First-principles data

- Ta₈Sn [I4/mmm], (110) surface plane, d_slab = 6.9 Å: HSE06 density of states within about 0.2 eV of the Fermi level 0.995 states/eV per atom